Computed values

amorphous InGaZnO4 of low density (5.24 g/cm³), Zn atom (bonded to 4 O at 1.94 to 2.04 Å), defect-free, quenched sample 7 by HSE06 on r2SCAN geometries (remark: such values missed their lab check; a learned potential made the glass) -> quadrupole coupling C_Q of ⁶⁷Zn -9.0 MHz
amorphous mixed oxide of indium, gallium and zinc in the atomic proportions 1:1:2, Zn atom (bonded to 3 O; to 4 O without the defect; 2.53 Å from the defect) at an O vacancy (charge +2; the missing O was bonded to 1 In and 3 Zn; nearest metals In at 2.1 Å, Zn at 2.3 Å, Zn at 2.5 Å, Zn at 2.8 Å and Ga at 3.4 Å) by HSE06 on r2SCAN geometries (remark: such values missed their lab check; a learned potential made the glass) -> quadrupole coupling C_Q of ⁶⁷Zn 50.6 MHz
amorphous In-Zn oxide (In:Zn = 1:3), Zn atom (bonded to 4 O at 1.92 to 2.01 Å), defect-free, quenched sample 3 by LAK on r2SCAN geometries (remark: such values missed their lab check; a learned potential made the glass; the sign means little, as η is near 1) -> quadrupole coupling C_Q of ⁶⁷Zn 14.1 MHz
amorphous mixed oxide of indium, gallium and zinc in the atomic proportions 1:1:4, Zn atom (bonded to 4 O; 3.43 Å from the defect) at an O vacancy holding two H (charge +2; as one H on metal and a hydroxyl; the missing O was bonded to 1 Ga and 2 Zn; nearest metals Ga at 1.8 Å, Zn at 1.9 Å, Zn at 2.9 Å, Ga at 3.3 Å and Zn at 3.4 Å) by LAK on r2SCAN geometries (remark: such values missed their lab check; a learned potential made the glass) -> quadrupole coupling C_Q of ⁶⁷Zn -17.2 MHz